Computed values

clean copper (110) surface, ordered monolayer of the carboxylic acid C19H38O2 (R-COOH → RCOO* + ½ H2, R = octadecyl), grafting density 5.58 molecules/nm², 1 per simulation cell by BEEF-vdW on rev-vdW-DF2 geometries (remark: this kind of calculation missed its lab check; such changes were mostly too negative; a thicker slab binds a little more weakly) => change in work function on coating 0.08 eV
bare α-Al2O3(0001), ordered monolayer of the carboxylic acid C12H25NO2 (R-COOH → RCOO* + H*, R = 11-aminoundecyl, H* on a surface anion), 2.56 molecules per nm², 1 per cell by BEEF-vdW on rev-vdW-DF2 geometries (remark: this kind of calculation missed its lab check; such changes were mostly too negative) => change in work function on coating (the step in the vacuum level, with no band bending) -0.80 eV
bare Al(111), ordered monolayer of the phosphonic acid C11H23O3P (R-PO(OH)2 → RPO3H* + ½ H2, R = undec-10-enyl), 4.84 molecules per nm², 1 per cell by rev-vdW-DF2 (remark: this kind of calculation missed its lab check; such changes were mostly too negative; a thicker slab binds a little more weakly) => change in work function on coating -1.74 eV
unmodified RuAl (110) surface, ordered monolayer of the sulfonic acid C10H5F17O3S (R-SO3H → RSO3* + ½ H2, R = 1H,1H,2H,2H-perfluorodecyl), grafting density 2.66 molecules/nm², 1 per simulation cell by optB88-vdW on rev-vdW-DF2 geometries (remark: this kind of calculation missed its lab check; r2SCAN+rVV10's magnetism here may be an artefact; such changes were mostly too negative; noisy by about 0.05 eV) => change in work function on coating -0.36 eV
clean iridium (111) surface, ordered monolayer of the alkyne C12H5F17 (R-C≡CH → RCC* + ½ H2, R = 1H,1H,2H,2H-perfluorodecyl), grafting density 2.62 molecules/nm², 1 per simulation cell by rev-vdW-DF2 (remark: this kind of calculation missed its lab check; such changes were mostly too negative) => change in work function on coating -0.61 eV
bare Pd(111), ordered monolayer of the amine C18H39N (R-NH2 → RNH2*, R = octadecyl), 5.09 molecules per nm², 1 per cell by BEEF-vdW on rev-vdW-DF2 geometries (remark: this kind of calculation missed its lab check; r2SCAN+rVV10's magnetism here may be an artefact; such changes were mostly too negative) => change in work function on coating -3.16 eV
clean molybdenum (110) surface, ordered monolayer of the sulfonic acid C6H6O3S (R-SO3H → RSO3* + ½ H2, R = phenyl), grafting density 4.09 molecules/nm², 2 per simulation cell by rev-vdW-DF2 (remark: this kind of calculation missed its lab check; such changes were mostly too negative) => change in work function on coating -2.81 eV
adsorbate-free monoclinic ZrO₂(001) surface, ordered monolayer of the alcohol C4H10O (R-OH → RO* + H*, R = butyl, H* on a surface anion), grafting density 3.73 molecules/nm², 1 per simulation cell by BEEF-vdW on rev-vdW-DF2 geometries (remark: this kind of calculation missed its lab check; such changes were mostly too negative; the surface may rebuild to a lower form) => change in work function on coating (the step in the vacuum level, with no band bending) -1.23 eV
bare TiN(100), ordered monolayer of the carboxylic acid C12H24O3 (R-COOH → RCOO* + ½ H2, R = 11-hydroxyundecyl), 3.74 molecules per nm², 1 per cell by rev-vdW-DF2 (remark: this kind of calculation missed its lab check; such changes were mostly too negative) => change in work function on coating 0.61 eV
unmodified MgO (100) surface, ordered monolayer of the thiol C6H6S (R-SH → RS* + H*, R = phenyl, H* on a surface anion), grafting density 3.25 molecules/nm², 2 per simulation cell by r2SCAN+rVV10 on rev-vdW-DF2 geometries (remark: this kind of calculation missed its lab check; such changes were mostly too negative; protons moved, so the layer isn't quite the equation's product) => change in work function on coating (the step in the vacuum level, with no band bending) 0.58 eV
hydroxylated wurtzite ZnO(0001), with 5.6 bridging OH per nm², ordered monolayer of the aminosilane C16H37NSi (O-H* + R-SiMe2(NMe2) → O-SiMe2R* + HNMe2, R = dodecyl), 2.22 molecules per nm², 2 per cell by optB88-vdW on rev-vdW-DF2 geometries (remark: this kind of calculation missed its lab check; the polar slab has an unscreened field; such changes were mostly too negative) => change in work function on coating (the step in the vacuum level, with no band bending) 0.64 eV
bare Ag(111), ordered monolayer of the phosphonic acid C11H23O3P (R-PO(OH)2 → RPO3H* + ½ H2, R = undec-10-enyl), 4.63 molecules per nm², 1 per cell by rev-vdW-DF2 (remark: this kind of calculation missed its lab check; such changes were mostly too negative) => change in work function on coating -0.43 eV